Calculated properties

Formula  System  Functional  Remark  Result
NH₂/OH/NH-terminated amorphous Si₂N₂O (1.7, 3.4 and 3.4 groups/nm², respectively)  tetrakis(dimethylamido)hafnium adsorbed on a full inhibitor layer of (dimethylamino)trimethylsilane (bound by SiMe3(NMe2) + H* → SiC3H9* + C2H7N; 2.5 per nm²), A = 1.18 nm² per cell  rev-vdW-DF2//r2SCAN+rVV10  not checked against measurements; one patch of a glass that a learned potential made; the slab has a lower form  molecular adsorption energy (negative if bound) -0.54 eV
a-SiO₂ with an OH site density of 4.1 sites/nm²  trimethylgallium adsorbed on a full inhibitor layer of (dimethylamino)trimethylsilane (bound by SiMe3(NMe2) + H* → SiC3H9* + C2H7N; 2.8 per nm²), less one molecule per cell,, 1.45 nm² surface unit cell, gas-phase pressure of 10 Pa  transition-state theory on rev-vdW-DF2//r2SCAN+rVV10  not checked against measurements; one patch of a glass that a learned potential made; the slab has a lower form; with estimated vibrations  base-10 logarithm of the equilibrium fractional coverage of the intact adsorbate at 250 °C, without reactions -10.5
disordered RuO₂ on Ru(0001) with an OH density of 3.8 nm⁻² (ruthenium native-oxide model)  reaction C4H9S* + H2 → BuSH + H* at a full inhibitor layer of butanethiol (bound by BuSH + OH* → C4H9S* + H2O; 3.8 per nm²), 1.57 nm² surface unit cell, gas-phase pressure of 10 Pa  transition-state theory on rev-vdW-DF2//r2SCAN+rVV10  r2SCAN+rVV10 missed its lab check on layers' densities and losses; a structure isn't fully relaxed; its electronic state is in doubt; one patch of a glass that a learned potential made; other bonds change too; the loss may only thin the layer  log10 of the net rate per site in s⁻¹ at 150 °C, ignoring competing reactions -12.3; log10 of the net rate per site in s⁻¹ at 250 °C, ignoring competing reactions -8.3; log10 of the net rate per site in s⁻¹ at 350 °C, ignoring competing reactions -5.7; log10 of the net rate per site in s⁻¹ at 450 °C, ignoring competing reactions -3.9
a-HfO₂ with an OH site density of 6.7 sites/nm²  reaction [C6H6N]* + ZrCl4 → Cl* + [C6H6N]ZrCl3 at a full inhibitor layer of aniline (bound by aniline + OH* → C6H6N* + H2O; 4.2 per nm²), less one molecule per cell,, A = 1.19 nm² per cell  r2SCAN+rVV10  not checked against measurements; from a constrained structure, not a true saddle; one patch of a glass that a learned potential made; the constraint may raise the top; the products lie above the transition state  apparent barrier (transition state vs. separated reactants) -0.32 eV
bare NiAl(110)  reaction Hf(MeCp)2Me(OMe) → Hf(MeCp)2Me* + OMe* (Hf(MeCp)2Me(OMe) = methoxo(methyl)bis(methylcyclopentadienyl)hafnium), 0.92 nm² cell  r2SCAN+rVV10  crowded by its periodic images  Bader charge of the reacting Hf atom at the transition state 2.05 e; Bader charge of the reacting O atom at the transition state -1.38 e
bare TiN(100)  tricarbonyl(trimethylenemethane)ruthenium adsorbed on a full inhibitor layer of 1,2-ethanedithiol (bound by ethanedithiol → C2H5S2* + ½ H2; 3.4 per nm²), 1.78 nm² cell  optB88-vdW//r2SCAN+rVV10  not checked against measurements; its electronic state is in doubt; the reference layer relaxed to a lower form  molecular adsorption energy (negative if bound) -0.59 eV
clean TiC (100) facet  reaction [C4H9S]* + Hf(NMe2)4 → NMe2* + [C4H9S]Hf(NMe2)3 (Hf(NMe2)4 = tetrakis(dimethylamido)hafnium) at a full inhibitor layer of butanethiol (bound by BuSH → C4H9S* + H*; 2.5 per nm²), 1.21 nm² surface unit cell, gas-phase pressure of 10 Pa  transition-state theory on r2SCAN+rVV10  not checked against measurements; from a constrained structure, not a true saddle; the separated products may be too high; the true top may be higher; with estimated vibrations  log10 of the net rate per site in s⁻¹ at 150 °C, ignoring competing reactions -10.0; log10 of the net rate per site in s⁻¹ at 250 °C, ignoring competing reactions -9.2; log10 of the net rate per site in s⁻¹ at 350 °C, ignoring competing reactions -8.6
native oxide of tungsten, modeled as amorphous WO₃ with 4.1 OH per nm²  HfCl4 adsorbed on a full inhibitor layer of butylphosphonic acid (bound by BuPO3H2 + OH* → PC4H10O3* + H2O; 1.4 per nm²), A = 1.46 nm² per cell  transition-state theory on r2SCAN+rVV10  not checked against measurements; one patch of a glass that a learned potential made; the adsorbed precursor has a lower state, perhaps behind a barrier; with estimated vibrations  Arrhenius activation energy of molecular desorption at 250 °C 1.15 eV; base-10 logarithm of the Arrhenius A factor for non-dissociative desorption in s⁻¹ at 250 °C 17.4; log10 of the rate constant for non-dissociative desorption in s⁻¹ at 150 °C 3.8; log10 of the rate constant for non-dissociative desorption in s⁻¹ at 250 °C 6.4; log10 of the rate constant for non-dissociative desorption in s⁻¹ at 350 °C 8.2
a-InGaZnO₄ with an OH site density of 6.9 sites/nm²  tetrakis(tert-butoxo)hafnium adsorbed, A = 2.33 nm² per cell  r2SCAN+rVV10  not checked against measurements; includes a rearrangement of the surface; one patch of a glass that a learned potential made; the adsorbed molecule has a nearly broken bond; the slab has a lower form  molecular adsorption energy (negative if bound) -2.77 eV
bare W(110)  reaction ZrCp(NMe2)3 → C11H22N3Zr* + H* (by C-H scission; ZrCp(NMe2)3 = (cyclopentadienyl)tris(dimethylamido)zirconium) at a full inhibitor layer of (dimethylamino)trimethylsilane (bound by SiMe3(NMe2) → SiC5H14N* + ½ H2; 2.0 per nm²), 1.48 nm² cell  rev-vdW-DF2//r2SCAN+rVV10  not checked against measurements; a product has no bond to the surface, and might desorb  reaction energy with the products still adsorbed, referenced to the separated reactants 0.31 eV
(0001) facet of wurtzite-type ZnO bearing 5.6 bridging hydroxyl (OH) groups per square nanometer  reaction Ru(tmm)(CO)3 → RuC7H6O3* (in which the surface's O-H bond parts; Ru(tmm)(CO)3 = tricarbonyl(trimethylenemethane)ruthenium) at a full inhibitor layer of (dimethylamino)trimethylsilane (bound by SiMe3(NMe2) + H* → SiC3H9* + C2H7N; 2.8 per nm²), 1.44 nm² surface unit cell, gas-phase pressure of 10 Pa  transition-state theory on optB88-vdW//r2SCAN+rVV10  not checked against measurements; the polar slab has an unscreened field; with estimated vibrations  activation energy of the reaction from the adsorbed state, from the local Arrhenius slope at 250 °C 1.84 eV; log10 k_fwd (k_fwd in s⁻¹, adsorbed reactant) at 250 °C -4.7; log10 of the rate constant of the reverse reaction in s⁻¹ at 250 °C 12.3; lg(r_f / s⁻¹) per site, reverse reaction excluded, T = 250 °C -14.3
amorphous Al₂O₃ with no terminating surface groups  inhibitor layer of (dimethylamino)trimethylsilane (bound by SiMe3(NMe2) → SiC4H12N* + CH3*), A = 1.11 nm² per cell  ωB97M-V//r2SCAN+rVV10  r2SCAN+rVV10 missed its lab check on layers' densities and losses; one more molecule would fit; one patch of a glass that a learned potential made  coverage at saturation, defined by site exhaustion or by further molecules gaining over 0.6 eV less than the first 0.9 molecules per nm²
bare Cu(111) surface  reaction [C7H8N]* + HfCl4 → Cl* + [C7H8N]HfCl3 at a full inhibitor layer of p-toluidine (bound by toluidine → C7H8N* + ½ H2; 4.0 per nm²), less one molecule per cell,, A = 1.48 nm² per cell  rev-vdW-DF2//r2SCAN+rVV10  not checked against measurements; from a constrained structure, not a true saddle; the products lie above the transition state; the top may be a constrained point on the way into the layer  apparent barrier (transition state vs. separated reactants) 0.25 eV
bare platinum(111) versus amorphous SiO₂, OH coverage 4.1 nm⁻²  initial uptake of bis(acetylacetonato)dicarbonylruthenium with no inhibitor, at 10 Pa precursor  transition-state theory on r2SCAN+rVV10 (no better than guessing on published processes)  this method missed its lab check on sticking probabilities; first steps on ideal surfaces, not a film's selectivity; one patch of a glass that a learned potential made; the slab has a lower form; this approach missed its lab check on selectivity; uptake on Pt(111) may be too high; uptake on SiO2 is rough  log10 of the uptake rate ratio of Pt(111) to SiO₂ at 250 °C 11.9; log10 of the uptake rate ratio of Pt(111) to SiO₂ at 350 °C 10.4
bare Mo(110) surface  reaction Ta(NtBu)(NMe2)3 → Ta(NtBu)(NMe2)2* + NMe2* (Ta(NtBu)(NMe2)3 = (tert-butylimido)tris(dimethylamido)tantalum) at a full inhibitor layer of aniline (bound by aniline → C6H6N* + ½ H2; 2.6 per nm²), less one molecule per cell,, A = 1.54 nm² per cell  r2SCAN+rVV10  not checked against measurements; from a constrained structure, not a true saddle; its electronic state is in doubt  activation energy from the adsorbed state 0.44 eV
wz-CoO(0001) with 5.7 bridging OH nm⁻², as a model of the native oxide on cobalt  reaction [C6H6N]* + MoO2Cl2 → Cl* + [C6H6N]MoO2Cl at a full inhibitor layer of aniline (bound by aniline + OH* → C6H6N* + H2O; 3.6 per nm²), less one molecule per cell,, A = 1.40 nm² per cell  r2SCAN+rVV10  an unconfirmed saddle  Mo–N distance between the reacting atoms in the transition state 2.10 Å; Cl–Co distance between the reacting atoms in the transition state 2.29 Å; Mo–Cl distance between the reacting atoms in the transition state 3.12 Å; N–Co distance between the reacting atoms in the transition state 3.36 Å
Si(100)-(2×1) surface with one NH₂ and one H per dimer and all NH₂ groups aligned on one side of the row  reaction N-H* + HfCl4 → N-HfCl3* + HCl, 1.18 nm² surface unit cell, gas-phase pressure of 10 Pa  transition-state theory on ωB97M-V//r2SCAN+rVV10  r2SCAN+rVV10 missed its lab check on sticking probabilities; with estimated vibrations  log10 k_fwd (k_fwd in s⁻¹, adsorbed reactant) at 250 °C -0.1
θ-TaN(0001) (full NH layer at the lattice positions of the next N)  bis(ethylcyclopentadienyl)ruthenium adsorbed, A = 0.89 nm² per cell  r2SCAN+rVV10  a structure isn't fully relaxed; crowded by its periodic images  minimum distance between hydrogen atoms of the molecule and surface hydrogen atoms 1.92 Å; q_Bader of the adsorbed molecule -0.01 e
hydroxylated monoclinic ZrO₂(-111) slab with 4.5 bridging OH groups per square nanometre, bearing the O-H* + MoO₂Br₂ → O-MoO₂Br* + HBr product  reaction MoO2Br* + H2 → (MoO2Br·H2)* (with its H-H bond parted), A = 1.33 nm² per cell  ωB97M-V//r2SCAN+rVV10  not checked against measurements; a structure isn't fully relaxed  reaction energy with the products still adsorbed, referenced to the separated reactants -0.96 eV
Si₀.₅Ge₀.₅(100) with Si–Ge dimers each carrying OH on the Si and H on the Ge, the OH alternating sides along the row  reaction Ge-H* + MoCl5 → Ge-MoCl4* + HCl at a full inhibitor layer of (dimethylamino)trimethylsilane (bound by SiMe3(NMe2) + H* → SiC3H9* + C2H7N; 3.3 per nm²), 1.22 nm² surface unit cell, gas-phase pressure of 10 Pa  transition-state theory on optB88-vdW//r2SCAN+rVV10  not checked against measurements; an electron may have moved between the precursor and the surface; from a constrained structure, not a true saddle; one random arrangement of the alloy; with estimated vibrations  log10 k_fwd (k_fwd in s⁻¹, adsorbed reactant) at 400 °C -18.2
amorphous TiO₂ at 4.1 OH per nm² with surface O-MoO₂Br* formed via O-H* + MoO₂Br₂ → O-MoO₂Br* + HBr  reaction MoO2Br* + H2 → MoHOBr(OH)*, 1.46 nm² surface unit cell, gas-phase pressure of 10 Pa  transition-state theory on ωB97M-V//r2SCAN+rVV10  not checked against measurements; one patch of a glass that a learned potential made; the precursor's own reaction is doubtful; with estimated vibrations  log10 k_fwd (k_fwd in s⁻¹, adsorbed reactant) at 250 °C -7.1
bare Rh(111) surface  reaction [C4H9S]* + Hf(NMe2)4 → NMe2* + [C4H9S]Hf(NMe2)3 (Hf(NMe2)4 = tetrakis(dimethylamido)hafnium) at a full inhibitor layer of butanethiol (bound by BuSH → C4H9S* + ½ H2; 7.0 per nm²), less one molecule per cell,, 0.99 nm² surface unit cell, gas-phase pressure of 10 Pa  transition-state theory on rev-vdW-DF2//r2SCAN+rVV10  not checked against measurements; a surface atom is drawn up, over an unknown barrier; an inhibitor lifts off the surface, over an unknown barrier; from a constrained structure, not a true saddle; its electronic state is in doubt; r2SCAN+rVV10's magnetism here may be an artefact; the final products' energy is unknown; the reference layer relaxed to a lower form; with estimated vibrations  log10 of the net rate per site in s⁻¹ at 150 °C, ignoring competing reactions -44.8; log10 of the net rate per site in s⁻¹ at 250 °C, ignoring competing reactions -37.6; log10 of the net rate per site in s⁻¹ at 350 °C, ignoring competing reactions -32.6
bare NiSi(010), in the setting Pnma, whose b is the shortest axis  bis(ethylcyclopentadienyl)ruthenium adsorbed on a full inhibitor layer of (dimethylamino)trimethylsilane (bound by SiMe3(NMe2) → SiC5H14N* + ½ H2; 0.9 per nm²), 1.13 nm² cell  transition-state theory on optB88-vdW//r2SCAN+rVV10  not checked against measurements; the slab has a lower form; with estimated vibrations  Arrhenius activation energy of molecular desorption at 250 °C 1.32 eV; log10 of the rate constant for non-dissociative desorption in s⁻¹ at 150 °C 2.5; log10 of the rate constant for non-dissociative desorption in s⁻¹ at 250 °C 5.6; log10 of the rate constant for non-dissociative desorption in s⁻¹ at 350 °C 7.6
bare Ru(0001) surface  reaction Ru(tmm)(CO)3 → C7H5O3Ru* + H* (by C-H scission; Ru(tmm)(CO)3 = tricarbonyl(trimethylenemethane)ruthenium) at a full inhibitor layer of butyl(dimethylamino)dimethylsilane (bound by SiMe2(nBu)(NMe2) → SiC8H20N* + ½ H2; 1.9 per nm²), 1.57 nm² surface unit cell, gas-phase pressure of 10 Pa  transition-state theory on r2SCAN+rVV10  not checked against measurements; a higher saddle may lie on the way; from a constrained structure, not a true saddle; the inhibitors move aside, over an unknown barrier; the rate leaves out the wait in a deeper state, so may be far too fast; the top may be a constrained point on the way into the layer; with estimated vibrations  log10 of the frequency factor for reaction of the adsorbed molecule in s⁻¹ at 250 °C 12.1; log10 k_fwd (k_fwd in s⁻¹, adsorbed reactant) at 250 °C 9.4
bare Co(0001) surface  reaction C2H3O2* + H2 → AcOH + H* at a full inhibitor layer of acetic acid (bound by AcOH → C2H3O2* + ½ H2; 6.8 per nm²), A = 1.47 nm² per cell  r2SCAN+rVV10  this method missed its lab check on layers' densities and losses  apparent barrier (transition state vs. separated reactants) 0.25 eV; largest local barrier along the path, from an on-path minimum 0.56 eV; reaction energy with the products still adsorbed, referenced to the separated reactants -0.21 eV
adsorbate-free (111) surface of CoSi₂ whose outermost trilayer is Si-Co-Si  reaction HfCl4 → HfCl3* + Cl* at a full inhibitor layer of (dimethylamino)trimethylsilane (bound by SiMe3(NMe2) → SiC5H14N* + H*; 2.7 per nm²), less one molecule per cell,, A = 1.10 nm² per cell  rev-vdW-DF2//r2SCAN+rVV10  not checked against measurements  reaction energy with the products still adsorbed, referenced to the separated reactants -0.78 eV
bare Pt(111) surface  reaction [C5H4N]* + Ru(tmm)(CO)3 → [C5H4N]Ru(tmm)(CO)2* + CO (Ru(tmm)(CO)3 = tricarbonyl(trimethylenemethane)ruthenium) at a full inhibitor layer of pyridine (bound by pyridine → C5H4N* + ½ H2; 4.2 per nm²), less one molecule per cell,, 1.67 nm² surface unit cell, gas-phase pressure of 10 Pa  transition-state theory on optB88-vdW//r2SCAN+rVV10  not checked against measurements; from a constrained structure, not a true saddle; the final products' energy is unknown; with estimated vibrations  log10 of the net rate per site in s⁻¹ at 150 °C, ignoring competing reactions -41.2; log10 of the net rate per site in s⁻¹ at 250 °C, ignoring competing reactions -33.7; log10 of the net rate per site in s⁻¹ at 350 °C, ignoring competing reactions -28.6
amorphous Si3N4 with 4.3 NH2 and 4.3 NH per nm²  HfCl4 adsorbed on a full inhibitor layer of phenol (bound by phenol → C6H5O* + H*; 1.7 per nm²), 1.16 nm² cell  transition-state theory on HSE06-D3(BJ)//r2SCAN+rVV10  not checked against measurements; one patch of a glass that a learned potential made; the slab has a lower form; with estimated vibrations  Arrhenius activation energy of molecular desorption at 250 °C 2.23 eV; log10 of the rate constant for non-dissociative desorption in s⁻¹ at 150 °C -7.8; log10 of the rate constant for non-dissociative desorption in s⁻¹ at 250 °C -2.7; log10 of the rate constant for non-dissociative desorption in s⁻¹ at 350 °C 0.7